DFT results

## W3NbS8 (space group P-6m2)
PBE+D3(BJ) results
unit-cell parameter a: 3.188 Å
unit cell dimension c: 24.08 Å
D<sub>calc</sub>: 7.059 g/cm³
average nearest-neighbor distance ⟨d<sub>NN</sub>⟩: 2.421 Å
d<sub>min</sub>(W–first shell): 2.413 Å
first-shell W bond distance (max.): 2.414 Å